[HSE06 with spin-orbit coupling where it matters, at 300 K] AgAlTe2 (I-42d): electron density-of-states effective mass (HSE06) = 0.15 mₑ
[HSE06 with spin-orbit coupling where it matters, at 300 K] BaAu2GeSe4 (I222): electron density-of-states effective mass (HSE06) = 0.44 mₑ